DD-PBE0 on HSE06 geometries gives a vacant carbon site complexed with a vacant carbon site in 4H-carborundum [P63mc, #186] (4H polytype, charge +1, spin 1/2, on the hexagonal site of C and the quasi-cubic site of C, about Cs symmetry, nucleus: C with 4 Si at 1.86 to 1.90 Å, 1.86 Å from the atom with the most spin, mean of 2 alike) a ¹³C Fermi contact term a of 24.6 MHz, a dipolar part of the ¹³C hyperfine interaction, (A∥ − A_iso)/2 of 5.47 MHz and a ∫(ρ↑ − ρ↓) dV over the atom's Voronoi cell of 0.055 electrons.